{"formula": "orthorhombic Al5PtMoNb", "sg": "Pmm2, #25", "xc": "r2SCAN", "density of states within about 0.2 eV of the Fermi energy [states/eV per atom]": 0.404}
{"formula": "Ru4GeSi", "sg": "P4/mmm", "xc": "PBEsol", "density of states within about 0.2 eV of the Fermi energy [states/eV per atom]": 1.282, "directionally averaged bare plasma frequency [eV]": 7.034, "Drude ħω_p (ab-plane component) [eV]": 7.206, "ħω_p,c [eV]": 6.676, "direction-averaged ρλ [10⁻¹⁶ Ω m²]": 5.169, "in-plane ρλ product [10⁻¹⁶ Ω m²]": 5.004}
{"formula": "hexagonal Al3Ir2Sc", "sg": "P6/mmm, #191", "xc": "HSE06", "density of states within about 0.2 eV of the Fermi energy [states/eV per atom]": 0.458}
{"formula": "tetragonal ditantalum silicide", "sg": "I4/mcm, #140", "case": "-3% biaxial strain in the (001) plane", "xc": "HSE06", "density of states within about 0.2 eV of the Fermi energy [states/eV per atom]": 0.364, "E_strained − E_unstrained [meV/atom]": 34.77, "average of the two in-plane principal stresses (tension taken as positive) [GPa]": -12.32}
{"formula": "NbRu2Mo3", "sg": "Amm2", "xc": "HISS", "density of states within about 0.2 eV of the Fermi energy [states/eV per atom]": 0.534}
{"formula": "HfTiSe4", "sg": "P2/m", "case": "at 1 GPa", "xc": "r2SCAN+D3(BJ)", "density of states within about 0.2 eV of the Fermi energy [states/eV per atom]": 0.102}
{"formula": "CuAu-type IrNb", "case": "-1.5% uniaxial strain along [100], other dimensions held", "xc": "PBEsol", "density of states within about 0.2 eV of the Fermi energy [states/eV per atom]": 0.809, "Fermi velocity averaged over the Fermi surface [10⁵ m/s]": 6.274, "E_strained − E_unstrained [meV/atom]": 6.092, "σ (uniaxial, tension positive) [GPa]": -7.659}
{"formula": "cubic Al2Mg6N", "sg": "Fm-3m, #225", "case": "on the lattice of Mg6Ga2N", "xc": "r2SCAN+D4", "density of states within about 0.2 eV of the Fermi energy [states/eV per atom]": 0.402}